Calculated properties

r2SCAN gives orthorhombic Rb2PdBi2 (Cmcm) an electron-phonon coupling λ with 0.1 electrons per atom in r2SCAN of 0.41, a logarithmic mean energy of the phonons that couple with 0.1 electrons per atom in r2SCAN of 5.4 meV, a superconducting temperature by anisotropic theory with 0.1 electrons per atom in r2SCAN of 0.3 K and a superconducting temperature with 0.1 electrons per atom in r2SCAN of 0.2 K. r2SCAN predicts that antifluorite Li2Te (Fm-3m) has an electron-phonon coupling λ with 0.1 electrons per atom in r2SCAN of 0.47, a logarithmic mean energy of the phonons that couple with 0.1 electrons per atom in r2SCAN of 17.4 meV, a superconducting temperature by anisotropic theory with 0.1 electrons per atom in r2SCAN of 1.7 K and a superconducting temperature with 0.1 electrons per atom in r2SCAN of 1.5 K.